{"formula": "tetragonal NaSrMgBiTe", "sg": "P4/nmm", "xc": "HSE06 with spin-orbit coupling", "theoretical band gap Eg [eV]": 0.84}
{"formula": "YBiIrO5", "sg": "P-1", "xc": "r2SCAN+rVV10", "formation energy from the elements [eV atom⁻¹]": -1.98}
{"formula": "trigonal CaZnS2", "sg": "P3m1", "xc": "r2SCAN", "compression modulus [GPa]": 59}
{"formula": "tetragonal LuMnC", "sg": "P42/mmc", "xc": "PBEsol", "average volume per atom [A^3/atom]": 14.4}
{"formula": "monoclinic Na2Mn(SeO4)2·2H2O", "sg": "P21/c", "xc": "r2SCAN+U", "magnetization M [μB per atom]": 0.00}
{"formula": "hexagonal Co2CrGe", "sg": "P63/mmc", "xc": "r2SCAN", "magnetization M [μB per atom]": 0.00}
{"formula": "cubic ScIrZnGa(331) surface", "sg": "F-43m", "xc": "r2SCAN", "surface energy [J m-2]": 1.15}
{"formula": "monoclinic MnAlB", "sg": "C2/m", "xc": "r2SCAN", "formation energy from the elements [eV atom⁻¹]": -0.19}
{"formula": "orthorhombic Cu2Co2O3", "sg": "Amm2", "xc": "r2SCAN+U", "magnetization M [μB per atom]": 0.00}
{"formula": "InAs", "xc": "r2SCAN+rVV10", "ρ [g/cm^3]": 5.60, "formation energy with respect to competing phases [meV per atom]": -274, "atomization energy per atom [eV atom⁻¹]": 3.21, "measured": "density = 5.667 g/cm³ (zincblende), cohesive energy = 2.82 eV per atom (enthalpy of atomisation)"}
{"formula": "Ta5CuC4", "sg": "P63/mmc", "xc": "r2SCAN", "formation energy from the elements [eV atom⁻¹]": -0.53}
{"formula": "rhombohedral Fe6TeO12", "sg": "R-3", "xc": "r2SCAN", "energetic preference for ferromagnetism over the lowest-lying alternative ordering [meV per magnetic atom]": -274}